DFT results

- Mo₂CrRuN₄ (P3m1), P3m1 atomic arrangement with 4% mixed pairs: r2SCAN+rVV10 mean density of states in a window of roughly ±0.4 eV centred on E_F 0.577 states/eV per atom, energy measured from that of the P3̄m1 ordering with an unlike-pair fraction of 18% 18.95 meV/atom
- Mo₄Cr₃WMn₄Ga₄ (P4̄3m): AM05 mean density of states in a window of roughly ±0.4 eV centred on E_F 0.857 states/eV per atom, spin polarization P close to the Fermi level -39.80 %, maximum local spin moment 1.278 μB
- MoZrSeTe₃ (P3m1): rVV10 mean density of states in a window of roughly ±0.4 eV centred on E_F 0.375 states/eV per atom
- LiCa₅Hg₅Sn (Imm2): r2SCAN mean density of states in a window of roughly ±0.4 eV centred on E_F 0.474 states/eV per atom
- CaNi₂Pd₂In₆ (Amm2): HISS mean density of states in a window of roughly ±0.4 eV centred on E_F 0.319 states/eV per atom
- MgZr₂Pt₉ (P4/mmm), (110)-plane biaxial strain: +2%, cell clamped out of plane: HSE06 mean density of states in a window of roughly ±0.4 eV centred on E_F 0.458 states/eV per atom, strain energy 19.63 meV/atom, avg. in-plane stress (+ = tension) 9.424 GPa
- Ti₂O₃ (titanium sesquioxide) (Ia3̄), using the Mn₂O₃ cell parameters: vdW-DF-C09 mean density of states in a window of roughly ±0.4 eV centred on E_F 0.710 states/eV per atom, spin polarization P close to the Fermi level 43.18 %, maximum local spin moment 0.946 μB
- copper aluminate spinel, uniaxial strain ∥ [111]: -0.5%: PBEsol mean density of states in a window of roughly ±0.4 eV centred on E_F 0.485 states/eV per atom, spin polarization P close to the Fermi level -69.13 %, maximum local spin moment 0.635 μB, strain energy 0.171 meV/atom, uniaxial stress (tension positive) -1.065 GPa
- FePtPd₂ (P3m1), spin arrangement: tetrahedral: optB86b-vdW mean density of states in a window of roughly ±0.4 eV centred on E_F 1.213 states/eV per atom, maximum local spin moment 2.837 μB, energy relative to the FM-initialized state 205.6 meV per Fe atom
- C18H10F2N2O4 (P-1): r2SCAN mean density of states in a window of roughly ±0.4 eV centred on E_F 0.087 states/eV per atom
- Ba₂ScBiNb₂O₉ (Cmmm): revTPSS mean density of states in a window of roughly ±0.4 eV centred on E_F 0.381 states/eV per atom
- V₁₅Mn (Cmmm): PBEsol mean density of states in a window of roughly ±0.4 eV centred on E_F 1.465 states/eV per atom
- CGe₁₃Si₂ (P3m1), (0001)-plane biaxial strain: +1%: HSE06 mean density of states in a window of roughly ±0.4 eV centred on E_F 0.040 states/eV per atom
- Co₂Cu₂In₂BiSb (P1), P1 atomic arrangement with 50% mixed pairs: r2SCAN+rVV10 mean density of states in a window of roughly ±0.4 eV centred on E_F 0.544 states/eV per atom
- In₄Al₂NSb₅ (Pm): HSE06 mean density of states in a window of roughly ±0.4 eV centred on E_F 0.104 states/eV per atom
- Ge₅Si₈C (R3m), (0001)-plane biaxial strain: -1%: vdW-DF mean density of states in a window of roughly ±0.4 eV centred on E_F 0.056 states/eV per atom, strain energy 2.253 meV/atom, avg. in-plane stress (+ = tension) -1.784 GPa